crystal & symmetry & case & method & lattice constant a [Å] & lattice constant c [Å] & density [g/cm³] & mean distance to the nearest neighbour [Å] & shortest distance from In to its first shell of neighbours [Å] & longest distance from In to its first shell of neighbours [Å] \\
\hline
In$_{5}$AlAs$_{6}$ (indium aluminum arsenide) & P3m1 & -1.5% biaxial strain in the (0001) plane & LDA & 4.160 & 20.90 & 5.571 & 2.550 & 2.579 & 2.620 \\